Calculated properties

compound, space group, system, functional, remark, result
Cu2O(100) with 5.6 bridging OH/nm² (model of native copper oxide), -, "reaction Mo(C6H6)2 → C12H11Mo* + H* (by C-H scission), in-plane cell area 1.43 nm²", r2SCAN+rVV10, not checked against measurements; a structure isn't fully relaxed, "ΔE_rxn (separated reactants → adsorbed products, surface annealed) -1.10 eV"
C40 VSi2, P6222, -, LAK, not checked against measurements, "product of bulk resistivity and electron mean free path for current along a, with constant mean free path 18.4 ×10⁻¹⁶ Ω m²; ρλ along the c axis at constant λ 17.2 ×10⁻¹⁶ Ω m²; direction-averaged ρ₀λ product (constant mean free path approximation) 18.0 ×10⁻¹⁶ Ω m²"
non-crystalline In–Ga–Zn oxide with [In]:[Ga]:[Zn] = 1:3:2, -, "O atom (bonded to 2 Ga and 2 Zn; 3.24 Å from the defect) at interstitial H (charge -1; as H on metal; nearest metals Zn at 1.9 Å, In at 1.9 Å, Ga at 2.6 Å, In at 2.8 Å and Zn at 2.8 Å)", HSE06 on r2SCAN geometries, such values missed their lab check; a learned potential made the glass; usually not the lowest form at this charge; includes a lasting rearrangement of the glass, C_Q (e²qQ/h) of ¹⁷O 2.95 MHz
isolated neutral Ba–Lu atom pair, -, "lowest-energy electronic solution found, vs. two non-interacting atoms", scalar-relativistic ωB97M-V, not checked against measurements, energy relative to the separated atoms at R = 0.9 Å 470.0 eV; energy relative to the separated atoms at R = 1 Å 302.5 eV; energy relative to the separated atoms at R = 1.1 Å 198.5 eV; energy relative to the separated atoms at R = 1.2 Å 133.2 eV; energy relative to the separated atoms at R = 1.3 Å 90.75 eV; energy relative to the separated atoms at R = 1.4 Å 62.18 eV
amorphous HfO2 with 6.7 OH per nm², -, "Cl atom (in Cl5Si2; bonded to Si; one of 5 alike) of reacted Si2Cl6 (split into Cl5Si2 (on O) and Cl (with no bond to the surface)), coverage 0.84 per nm²", PBEsol ΔSCF on r2SCAN+rVV10 geometries, "not checked against measurements; one small patch, and a learned potential made the glass; other products may be lower", Cl 2p3/2 BE shift (reference: Cl attached to Si in Si2Cl6 vapor) -1.75 eV
otherwise bare Si0.75Ge0.25(001)-2×1, -, "reaction Cl* + H* → HCl(g) (recombinative desorption) at the two atoms of one dimer (Si-Cl and Si-H), in-plane supercell area 2.41 nm²", rev-vdW-DF2//r2SCAN+rVV10, r2SCAN+rVV10 missed its lab check on barriers; a higher saddle may lie on the way; one random arrangement of the alloy; the saddle may be that of another motion; the surface rearranged as it relaxed, ΔE‡ 2.31 eV; reverse reaction barrier measured from an intermediate 0.60 eV; overall energy barrier including desorption (largest rise from any state to a later one) 2.60 eV
the bcc W(110) / 7 C atoms per nm² / fcc Cu(111) junction, -, "listed from the bottom up, matched at 14:18 surface cells, strained by up to 1.3%, each crystal's close-packed rows turned from the last one's by 6°", RPBE, the same calculation in r2SCAN missed its lab check; an idealized interface; a lower structure may exist, work of separation W_sep at the weakest plane 1.96 J/m²
Cu(100) with 1.0 H per nm² on its terrace, -, "etch step *Cu + *H → CuH(g) (the Cu is an adatom, and takes H from the terrace), 1.01 nm² cell", transition-state theory on r2SCAN+rVV10, not checked against measurements; a higher saddle may lie on the way; the products lie above the transition state, log10 of the rate coefficient for barrier crossing in s⁻¹ at 25 °C 9.1; log10 of the rate coefficient for barrier crossing in s⁻¹ at 250 °C 10.8; log10 of the rate coefficient for barrier crossing in s⁻¹ at 600 °C 11.7
gas-phase dissociation TiCp(NH2)⁺ → Ti(NH2) + Cp⁺, -, -, ωB97M-V//ωB97X-D3(BJ), "not checked against measurements; unsure, as CCSD(T) disagrees", 0 K dissociation energy 6.70 eV
the gas-phase dissociative electron attachment e⁻ + SnBrI → SnI + Br⁻, -, -, r2SCAN-D4//ωB97X-D3(BJ), not checked against measurements, thermochemical reaction threshold ΔE(0 K) 0.02 eV
methylated a-SiO2 (SiOCH model) with 2.8 Si-CH3 and 1.4 OH per nm², -, "reaction MoOF4 → MoOF3* + F* (opening one of the surface's Si-O bonds), cell footprint 1.45 nm², gas pressure set to 10 Pa", transition-state theory on HSE06-D3(BJ)//r2SCAN+rVV10, "r2SCAN+rVV10 missed its lab check on sticking probabilities; a higher saddle may lie on the way; one patch of a glass that a learned potential made; the product can fall back, so it assumes a further step that takes 1 s; the slab may have a lower form; with estimated vibrations", "log10(net TOF / s⁻¹) at 150 °C, without competing reactions -12.8; log10(net TOF / s⁻¹) at 250 °C, without competing reactions -13.0; log10(net TOF / s⁻¹) at 350 °C, without competing reactions -13.1; log10(net TOF / s⁻¹) at 450 °C, without competing reactions -13.2"
"Ru(CO)3 + H2O → RuH(OH)(CO)3 (gas phase, oxidative addition)", -, -, transition-state theory with Eckart tunneling on PW6B95-D3(BJ)//ωB97X-D3(BJ), "the same calculation in ωB97M-V missed its lab check on rates; overstated, as the saddle lies below the reactants; may be far slower at low pressure", log10 of the high-pressure-limit rate constant (cm³ molecule⁻¹ s⁻¹) at 100 °C -13.9; log10 of the high-pressure-limit rate constant (cm³ molecule⁻¹ s⁻¹) at 200 °C -13.8; log10 of the high-pressure-limit rate constant (cm³ molecule⁻¹ s⁻¹) at 300 °C -13.7; log10 of the high-pressure-limit rate constant (cm³ molecule⁻¹ s⁻¹) at 400 °C -13.6
gas-phase dissociative ionization e⁻ + InH(OEt) → In(OEt)⁺ + H + 2 e⁻, -, -, r2SCAN-D4//ωB97X-D3(BJ), not checked against measurements, thermochemical reaction threshold ΔE(0 K) 9.16 eV
gas-phase DEA pathway of AsH2(NCO) with AsH2⁻ as the ionic fragment and NCO as the neutral fragment, -, -, PBE0-D3(BJ)//ωB97X-D3(BJ), not checked against measurements, thermochemical reaction threshold ΔE(0 K) 2.00 eV
the gas-phase dissociation SiH3Ph → SiH2Ph + H, -, -, CCSD(T)//ωB97X-D3(BJ), not checked against measurements, D_0 3.84 eV
amorphous Ta2O5 with 4.7 OH per nm², -, "reaction O-H* + Hf(NEtMe)4 → O-Hf(NEtMe)3* + HNEtMe (Hf(NEtMe)4 = tetrakis(ethylmethylamido)hafnium), 1.27 nm² cell", r2SCAN+rVV10, not checked against measurements; one patch of a glass that a learned potential made; the slab has a lower form, energy of the adsorbed products relative to the separated reactants -2.91 eV; reaction energy from the separated reactants to the separated products -1.89 eV; by-product desorption energy 1.02 eV